one Mg_Si substitutional defect at 4.5 Å depth under the h-MoSi2(10-11) surface with Si termination
functional: rev-vdW-DF2
Δz of Mg from the topmost clean-surface atoms (positive outward): -4.52 Å
off-site displacement of Mg: 0.02 Å
closest magnesium–silicon contact distance: 2.58 Å
closest magnesium–molybdenum contact distance: 2.65 Å
net charge on magnesium (Bader partitioning): 1.47 e
maximum relaxation distance of any host atom: 0.12 Å